{"compound": "platinous sulfide", "space_group": "F-43m, cubic", "method": "r2SCAN", "formation energy [eV atom⁻¹]": -0.03, "measured": "PtS (cooperite, P42/mmc): formation enthalpy -81.6 kJ/mol"}
{"compound": "Rb3NiO2", "space_group": "P4_2/mnm, tetragonal", "system": "+2.25% uniaxial deformation along [110]", "method": "r2SCAN", "magnetization M [μ_B/atom]": 0.17}
{"compound": "CaCoNi2Ga4", "space_group": "R-3m, rhombohedral", "system": "(10-10)-plane biaxial strain: -1.5%", "method": "r2SCAN", "lattice parameter along the a axis [Å]": 4.025, "lattice constant c [Å]": 26.58, "mass per unit volume [g cm⁻³]": 6.712, "average nearest-neighbour interatomic distance [Å]": 2.506, "shortest bond length from Co to its first coordination sphere [Å]": 2.462, "largest Co–ligand distance in the first coordination shell [Å]": 2.482}
{"compound": "PbS3", "space_group": "P2_1/m, monoclinic", "system": "P = 1.5 GPa", "method": "r2SCAN+rVV10", "volume [Å^3/atom]": 23.8}
{"compound": "ZrW2O8", "space_group": "P-3m1", "method": "rev-vdW-DF2", "average electron effective mass [m_0]": 0.81}
{"compound": "AuAgSn4", "space_group": "I-4m2, tetragonal", "method": "BEEF-vdW", "formation energy [eV atom⁻¹]": 0.04}
{"compound": "NpAlGa", "space_group": "P6/mmm, hexagonal", "system": "(0001)-plane biaxial strain: +1.2%", "method": "PBEsol+SOC", "magnetization M [μ_B/atom]": 1.03}
{"compound": "ordered Hg0.2Zn0.8S0.6Se0.4", "space_group": "Imm2, orthorhombic", "method": "r2SCAN", "formation energy [eV atom⁻¹]": -0.76}
{"compound": "C10H8Br2Fe", "space_group": "P2_1, monoclinic", "system": "P = 2 GPa", "method": "HSE12s", "theoretical direct gap E_g,dir [eV]": 5.522}
{"compound": "MgSn2Sb2", "space_group": "R-3m, rhombohedral", "method": "r2SCAN+D3(BJ)", "N(E) within ~0.2 eV of E_F [states/eV per atom]": 0.247}
{"compound": "trifluoroarsine", "space_group": "Ama2, orthorhombic", "method": "rev-vdW-DF2", "volume [Å^3/atom]": 16.1}
{"compound": "NbAg7", "space_group": "Fm-3m, cubic", "method": "WC", "lowest optical phonon frequency at Γ (imaginary shown as negative) [1/cm]": 71.32}
{"compound": "Sb7O5F11", "space_group": "C2, monoclinic", "system": "P = 7.5 GPa", "method": "PBEsol", "largest O–ligand distance in the first coordination shell [Å]": 2.226, "relative volume change [%]": -12.83}
{"compound": "Mn3AlTe6", "space_group": "Pm, monoclinic", "method": "PBEsol+DMFT", "long-time d-shell moment in the paramagnet (maximum over sites) [μB]": 3.558, "maximum instantaneous local moment of a d shell [μB]": 3.712}
{"compound": "ordered Al0.25In0.5Ga0.25P0.75Sb0.25", "space_group": "Pm, monoclinic", "system": "(001)-plane biaxial strain: +1.6%", "method": "B3LYP", "theoretical band gap [eV]": 1.45}
{"compound": "Sc2HfO", "space_group": "P6_3/mmc, hexagonal", "method": "MACE-MPA-0 (machine-learned potential)", "formation energy [eV atom⁻¹]": -1.55}
{"compound": "Ag2CuAl2", "space_group": "I4/mmm", "system": "on the lattice of Ag2CuIn2", "method": "r2SCAN", "average nearest-neighbour interatomic distance [Å]": 2.878, "average Al-site bond length (13 nearest neighbors) [Å]": 3.125}
{"compound": "Pt3PbSb2", "space_group": "Cmcm, orthorhombic", "method": "r2SCAN", "mass per unit volume [g cm⁻³]": 13.45, "average nearest-neighbour interatomic distance [Å]": 2.764, "lattice parameter along the a axis [Å]": 12.66, "unit-cell parameter b [Å]": 7.314, "lattice constant c [Å]": 5.525, "average Pb-site bond length (6 nearest neighbors) [Å]": 2.878}
{"compound": "Ca3MgSi6", "space_group": "Pm", "method": "PBEsol", "formation energy [eV atom⁻¹]": -0.12}
{"compound": "La3NiN3", "space_group": "P4/mmm, tetragonal", "method": "HSE06", "formation energy [eV atom⁻¹]": -1.21}
{"compound": "CaZnBiSb", "space_group": "I4/mmm, tetragonal", "system": "(100)-plane biaxial strain: -0.5%", "method": "r2SCAN", "N(E) within ~0.2 eV of E_F [states/eV per atom]": 0.123, "strain energy per atom [meV atom⁻¹]": 0.291, "mean in-plane stress σ_∥ (positive = tensile) [GPa]": -0.343}
{"compound": "AlMoIrRh", "space_group": "Pmmm, orthorhombic", "method": "HSE06", "aggregate shear-wave velocity V_S [km/s]": 2.090, "θ_D from the mean sound velocity [K]": 290.7}
{"compound": "TiCo2Al2", "space_group": "R3m, rhombohedral", "method": "PET-OMat-S (machine-learned potential)", "lowest optical phonon frequency at Γ (imaginary shown as negative) [1/cm]": 67.81}
{"compound": "Ca2BiSbO6", "space_group": "C2/m, monoclinic", "method": "LAK", "theoretical band gap [eV]": 3.06}